Simulation summary

G0W0@ωB97X-D3(BJ)//ωB97X-D3(BJ) predicts that gaseous SeCl(NiPr2) (name: chloro(diisopropylamido)selenium) (remark: not checked against measurements) has a binding energy of occupied level 15 (counted from the highest, with levels of like energy grouped) of 20.2 eV, a binding energy of occupied level 16 (counted from the highest, with levels of like energy grouped) of 21.2 eV, a binding energy of occupied level 17 (counted from the highest, with levels of like energy grouped) of 22.6 eV, a binding energy of occupied level 18 (counted from the highest, with levels of like energy grouped) of 23.9 eV, a binding energy of occupied level 19 (counted from the highest, with levels of like energy grouped) of 25.0 eV and a binding energy of occupied level 20 (counted from the highest, with levels of like energy grouped) of 25.3 eV. G0W0@ωB97X-D3(BJ)//ωB97X-D3(BJ) predicts that gaseous Si(OH)3(OEt) (name: ethoxytrihydroxysilane) (remark: not checked against measurements) has a binding energy of occupied level 15 (counted from the highest, with levels of like energy grouped) of 20.9 eV, a binding energy of occupied level 16 (counted from the highest, with levels of like energy grouped) of 24.2 eV, a binding energy of occupied level 17 (counted from the highest, with levels of like energy grouped) of 31.3 eV and a binding energy of occupied level 18 (counted from the highest, with levels of like energy grouped) of 32.3 eV.